* HfPt4 (I4/m): HSE06 DOS near E$_{F}$ (about ±0.2 eV) 0.696 states/eV per atom
* cubic CaAlF$_{6}$ (No. 225): TPSS DOS near E$_{F}$ (about ±0.2 eV) 1.419 states/eV per atom
* hexagonal Ti$_{3}$Ir$_{2}$NiAl$_{3}$ (No. 189): PBEsol DOS near E$_{F}$ (about ±0.2 eV) 0.389 states/eV per atom, shear modulus (VRH average) 90.61 GPa, Hill-averaged Young's modulus 233.3 GPa, elastic stiffness constant C$_{11}$ 306.4 GPa, elastic stiffness constant C$_{12}$ 137.8 GPa, elastic stiffness constant C$_{13}$ 125.0 GPa
* trigonal Ti$_{3}$S$_{2}$Se$_{4}$ (No. 164): TM DOS near E$_{F}$ (about ±0.2 eV) 0.268 states/eV per atom
* rhombohedral Ni$_{3}$In$_{2}$Se$_{2}$ (No. 166), at a pressure of 16 GPa: LDA DOS near E$_{F}$ (about ±0.2 eV) 0.462 states/eV per atom
* lutetium zirconium indium oxide Lu₂ZrInO (P4/mmm), with the lattice vectors of Y₂ZrInO: mBEEF DOS near E$_{F}$ (about ±0.2 eV) 0.673 states/eV per atom
* ZnLi3 (I4/mmm), on the lattice of ZnAl3: HSE06 DOS near E$_{F}$ (about ±0.2 eV) 0.324 states/eV per atom, avg. Fermi velocity v$_{F}$ 9.989 10⁵ m/s
* hexagonal BaRuTe (No. 187): HSE06 DOS near E$_{F}$ (about ±0.2 eV) 1.034 states/eV per atom